Computed values

zinc-blende gallium(III) phosphide, H at an interstitial site ($\mathrm{H_{i}}$), net charge -1 e by r²SCAN → interatomic distance r between H and its 4th–6th closest P atoms 2.82 Å, bond-stretching force constant k between H and its 4th through 6th closest P atoms 0.8 eV/Å²